Calculated properties

Crystal & Case & Method & Remark & k_t² [%] \\
\hline
hexagonal wurtzite Al0.67Sc0.33N with a cation-site Zn fraction of 8.33% and an anion-site O fraction of 8.33% & zero external stress, random alloy modelled by one Al28Sc16Zn4N44O4 SQS & hybrid DFT (HSE06) & the same calculation in r2SCAN+rVV10 missed its lab check & 25.6 \\